DFT results

Formula & Symmetry & System & Theory & Remark & Result \\
\hline
Nb2In & I4/mmm, tetragonal & - & DFT-PBEsol & without LO-TO splitting & highest optical phonon frequency at Γ 199 1/cm \\
SrSc2HfO6 & R-3 & - & TM & doubtful & directionally averaged hole effective mass (harmonic mean) 1.113 m_e \\
CaC4S4 & I41/amd & - & DFT (LDA) & doubtful & electron band mass 0.92 m_e \\
CuScGeS4 & I-4, tetragonal & - & DFT (r2SCAN) & - & formation energy from the elements -1.0 eV atom⁻¹ \\
Sr2ScNbO6 & R-3, rhombohedral & - & HSE06+BSE & - & lowest direct exciton binding energy 0.855 eV; 589 nm refractive index with excitonic contributions included 2.208 \\
RhZn2In & I-4m2, tetragonal & - & MACE-MPA-0 (machine-learned potential) & - & C44 52.96 GPa; Voigt-Reuss-Hill Poisson ratio ν_VRH 0.326 \\
La6As2SbBi3 & C2/m, monoclinic & at 6 GPa & HISS & - & theoretical band gap 0.0 eV \\
Ti3Sn & Pm-3m, cubic & -0.5% uniaxial strain along [111] & PBEsol+DMFT & - & largest paramagnetic-state d-shell local moment at long times 0.365 μ_B; instantaneous d-shell moment (maximum over sites) 1.698 μ_B; quasi-particle mass in units of the bare band mass 1.339 \\
LiLuNiSn & F-43m, cubic & - & SevenNet-l3i5 (machine-learned potential) & - & compression modulus 96 GPa \\
BaPbBiTaO6 & Cm & - & hybrid DFT (HSE06) & doubtful: this method may have relaxed the cell to another structure than the given one & theoretical band gap 3.7 eV \\
LiHfIrSn & F-43m, cubic & - & DFT-PBEsol & without LO-TO splitting & highest optical phonon frequency at Γ 386 1/cm \\
SnSiP2 & I-42d, tetragonal & on the lattice of ZnSiP2 & vdW-DF2 & - & near-Fermi-level density of states (DOS, window half-width ≈ 0.2 eV) 0.477 states/eV per atom \\